{"formula": "hexagonal CoIr", "sg": "P63/mmc", "xc": "r2SCAN", "formation energy [eV/atom]": 0.0}
{"formula": "LiFeSe2", "sg": "P1", "xc": "r2SCAN+rVV10", "formation energy [eV/atom]": -0.7}
{"formula": "Mn2Ga2Al2Te7Se", "sg": "Pm", "xc": "r2SCAN+rVV10", "formation energy [eV/atom]": -0.5}
{"formula": "triclinic AuGaZrO4", "sg": "P1", "xc": "r2SCAN", "formation energy [eV/atom]": -2.3}